[DFT (LDA)] Sr2CaBN3 in P4/mmm: electron effective mass = 0.29 m_e
[DFT (r2SCAN)] Ga2Si2O7 in C2/m: electron effective mass = 0.40 m_e
[r2SCAN+D3(BJ)] Ti2NbTe6 in C2/m: formation energy = -0.7 eV/atom
[rev-vdW-DF2] ordered HfPt2Se4Te0.5S1.5 in P1: hole mass (harmonic mean over directions) = 0.866 m_e
[DFT (PBEsol)] Pt13Ag3 in Amm2, neutral platinum-on-silver antisite (next to 2 Ag and 10 Pt), 32-site supercell, μ_Pt at the Pt-rich limit: formation energy = 0.2 eV
[HSE03] YMo3WCu3O12 in R-3: density of states within about 0.4 eV of the Fermi level = 0.397 states/eV per atom
[DFT (PBEsol)] Th2S2SeH2, isolated sheet: electron affinity = 4.6 eV
[hybrid DFT (HSE06)] La3Au2As4, (010) film, about 8 Å thick (on the ordered crystal's own axes), with Bi for the outermost As: computed band gap = 0.0 eV
[revTPSS] Pb6TeSe3Br4 in P1 (remark: doubtful: it includes the strain energy of another functional's geometry): energy of mixing from Pb3Te2Br2 and Pb3Se2Br2 in the C2/m structure = 3.802 meV/atom
[mTASK] Tl2TeCl2Br4 in C2/m: electron effective mass = 0.90 m_e
[DFT (LDA)] Pb3SeTe2(010) surface in C2/c, 20.2 Å slab: computed band gap = 0.4 eV
[DFT (r2SCAN)] TaCo4Al3(100) surface in I4/mmm, 10.2 Å slab: surface energy = 2.4 J/m2